orthorhombic Si2CN4 (silicon carbodiimide nitride) (Aea2), Cr dopant on a Si site
functional: HSE
nearest-neighbour Cr–N distance, charge state -2: 2.00 Å
off-centre displacement of the Cr atom at charge -2: 0.32 Å

Al7BN8 (Cm), Cr on Al's site, an ordered alloy, on the 4b site with 4 N neighbours at a mean 1.90 Å
functional: DD-RSH-CAM
nearest-neighbour Cr–N distance, charge state 0: 1.91 Å
off-centre displacement of the Cr atom at charge 0: 0.12 Å
nearest-neighbour Cr–N distance, charge state -1: 2.04 Å
off-centre displacement of the Cr atom at charge -1: 0.14 Å
nearest-neighbour Cr–N distance, charge state -2: 2.06 Å
off-centre displacement of the Cr atom at charge -2: 0.32 Å